monoclinic (P21/c) ZrO2 with Y on 12.5% of the cation sites, Ce on 6.25% of the cation sites and compensating vacancies on 3.12% of the O sites, stress-free, one quasi-random Zr26Y4Ce2O62 cell
functional: HSE06
direction-averaged clamped-strain static permittivity: 19.7
lowest principal low-frequency permittivity at constant strain, electronic plus ionic: 17.7
ε$_2$^S (static, ε$_1$^S ≤ ε$_2$^S ≤ ε$_3$^S, principal values): 19.8
highest principal static relative permittivity at constant strain: 21.5

perovskite SrTiO3 with 3 Ba for Sr in 4 formula units, lowest arrangement found, (001) film clamped to the lattice of SrRuO3, space group P4mm, pseudocubic axes a ≤ b, single domain at 0 K and fixed strain
functional: LDA
remark: the same calculation in r2SCAN+rVV10 missed its lab check; for one orientation of the dopants; the cell is polar, so this may be a frozen ferroelectric's response; omits the quantum motion that keeps real SrTiO3 non-polar
⟨ε$_s$⟩: 109
total (electronic + ionic) out-of-plane dielectric constant: 37.1
total (electronic + ionic) dielectric constant along a: 145
static ε$_r$ along b: 145
static relative permittivity along the c axis: 37.1

tetragonal (P42/nmc) Hf0.5Zr0.5O2 with Al on 12.5% of the cation sites and F on 6.25% of the anion sites, stress-free, one quasi-random Hf14Zr14Al4O60F4 cell
functional: r2SCAN
remark: the same calculation in r2SCAN+rVV10 missed its lab check; the tetragonal cell is distorted, and is tetragonal only on average
direction-averaged clamped-strain static permittivity: 33.1
lowest principal low-frequency permittivity at constant strain, electronic plus ionic: 18.1
ε$_2$^S (static, ε$_1$^S ≤ ε$_2$^S ≤ ε$_3$^S, principal values): 32.1
highest principal static relative permittivity at constant strain: 49.2

monoclinic (P21/c) HfO2, stress-free
functional: LDA
direction-averaged clamped-strain static permittivity: 17.5
lowest principal low-frequency permittivity at constant strain, electronic plus ionic: 14.2
ε$_2$^S (static, ε$_1$^S ≤ ε$_2$^S ≤ ε$_3$^S, principal values): 18.1
highest principal static relative permittivity at constant strain: 20.1

rocksalt MgO with 1 Mg replaced by Ba in a supercell of 16 formula units, stress-free, space group Im-3m, pseudocubic axes a ≤ b ≤ c, single domain at 0 K and fixed strain
functional: LDA
remark: the same calculation in r2SCAN+rVV10 missed its lab check; r2SCAN+rVV10 misses the rise in permittivity seen in real (Be,Mg)O films
⟨ε$_s$⟩: 19.9
total (electronic + ionic) dielectric constant along a: 19.9
static ε$_r$ along b: 19.9
static relative permittivity along the c axis: 19.9

t-phase ZrO$_2$ (P42/nmc) with 6.25% Y (cation-site basis) and 1.56% compensating O vacancies (O-site basis), epitaxially strained to the (001) plane of the polar phase at -1% biaxial strain, in its own lowest-energy orientation, single Zr$_{30}$Y$_2$O$_{63}$ SQS
functional: r2SCAN+rVV10
remark: this method missed its lab check
direction-averaged clamped-strain static permittivity: 39.1
static ε$_{zz}$ at fixed strain, z along the film normal and the fourfold axis normal to z: 50.4
lowest principal low-frequency permittivity at constant strain, electronic plus ionic: 20.3
ε$_2$^S (static, ε$_1$^S ≤ ε$_2$^S ≤ ε$_3$^S, principal values): 44.9
highest principal static relative permittivity at constant strain: 52.0

polar orthorhombic Hf$_{0.5}$Zr$_{0.5}$O$_2$ (space group 29) with cation-site Sr at 3.12% and compensating O vacancies on 1.56% of the O sublattice, (111) film, ε$_{xx}$ = ε$_{yy}$ = +3%, single SQS cell (Zr$_{16}$Hf$_{15}$SrO$_{63}$)
functional: r2SCAN
remark: not checked against measurements
direction-averaged clamped-strain static permittivity: 30.5
out-of-plane static dielectric constant at fixed strain: 29.2
mean electronic dielectric constant: 4.78
ε$_{aa}$(0) at fixed strain, a being the long axis: 22.7
low-frequency dielectric constant along [010], clamped cell: 31.8
static dielectric constant parallel to the polarization axis c at constant strain: 36.9

anatase TiO2 with 1 Lu for Ti and 1 Ta for Ti in 8 formula units, lowest arrangement found, stress-free, space group P2, the ideal anatase cell's axes a ≤ b, single domain at 0 K and fixed strain
functional: r2SCAN+rVV10 with PBEsol's Born charges and ε∞
remark: this method missed its lab check; functionals disagree over twofold along one direction; functionals disagree on whether it's polar; the cell is polar, so this may be a frozen ferroelectric's response; its symmetry isn't settled
⟨ε$_s$⟩: 52.1
total (electronic + ionic) dielectric constant along a: 66.0
static ε$_r$ along b: 66.0
static relative permittivity along the c axis: 24.1